1. tetragonal TiPt₆Sn in P4/mmm, lead substitutional on tin (Pb_Sn), 1 in 4: MACE-MPA-0 (machine-learned potential) substitution energy E_sub 1.12 eV
2. β-As2Te3 in R-3m, Nb substituting for Te (6-fold site), 1 in 21: r2SCAN+D3(BJ) (remark: doubtful) substitution energy E_sub 0.90 eV
3. orthorhombic InGa₅P₃As₃ in Pmm2, germanium substitutional on arsenic (Ge_As) (site 1 of 2), 1 in 6: PBEsol+D3(BJ) (remark: doubtful: it includes the strain energy of another functional's geometry) substitution energy E_sub 1.19 eV
4. Sr2HFCl2 in P-4m2, Br substituting for Cl, 1 in 16: r2SCAN+SOC substitution energy E_sub 0.54 eV
5. K3ReH6 in Fm-3m, Sr substituting for K (6-fold site), 1 in 12: DFT (PBEsol) substitution energy E_sub -0.78 eV
6. clinopyroxene magnesium metagermanate, boron substitutional on germanium (B_Ge), 1 in 8: r2SCAN meta-GGA substitution energy E_sub 0.62 eV
7. La2Pd3Si3 in Pmmn, Pt substituting for Pd (site 1 of 3), 1 in 12: BEEF-vdW (remark: doubtful: it includes the strain energy of another functional's geometry) substitution energy E_sub -0.37 eV
8. monoclinic ordered Sn₀.₁₂₅Ge₀.₈₇₅Se₀.₃₇₅Te₀.₆₂₅ in Pm, phosphorus substitutional on tellurium (P_Te) (site 2 of 5), 1 in 10: DFT (PBEsol) substitution energy E_sub 0.42 eV
9. tetragonal CaPtGeSi₂ in I4mm, lead substitutional on germanium (Pb_Ge), 1 in 9: PET-OMAD-S (machine-learned potential) substitution energy E_sub 1.26 eV
10. monoclinic Fe₃Co₂Ni₇ in Pm, zinc substitutional on nickel (Zn_Ni) (site 3 of 4), 1 in 14: DFT (PBEsol) substitution energy E_sub 0.05 eV
11. orthorhombic ordered Ga₀.₅Al₁.₅NSb in Cmm2, sulfur substitutional on antimony (S_Sb), 1 in 8: DFT (PBEsol) substitution energy E_sub -1.23 eV
12. monoclinic ordered Pt₃Ge₁.₅Si₀.₅ in C2/m, palladium substitutional on platinum (Pd_Pt) (next to 3 Ge, 5 Pt and 2 Si), 1 in 18: HSE06 hybrid DFT (remark: doubtful: it includes the strain energy of another functional's geometry) substitution energy E_sub -0.12 eV
13. orthorhombic BaTiO₃ (barium titanate) in C222₁, iron substitutional on titanium (Fe_Ti) (site 1 of 2), 1 in 6: MS0 (remark: doubtful: it includes the strain energy of another functional's geometry) substitution energy E_sub 6.12 eV
14. trigonal Ta₂NbWS₈ in P3m1, selenium substitutional on sulfur (Se_S) (site 4 of 8), 1 in 32: PET-MAD-S 1.6 (machine-learned potential) (remark: doubtful: it includes the strain energy of another functional's geometry) substitution energy E_sub 0.57 eV
15. monoclinic Ba₂BiNbO₆ in C2/c, calcium substitutional on barium (Ca_Ba) (site 2 of 2), 1 in 8: optB88-vdW (remark: doubtful: it includes the strain energy of another functional's geometry) substitution energy E_sub 0.31 eV
16. triclinic ordered Cd₀.₂₅Hg₀.₂₅Zn₀.₅Se in P1, copper substitutional on zinc (Cu_Zn) (site 2 of 2), 1 in 8: DFT (PBEsol) substitution energy E_sub 1.45 eV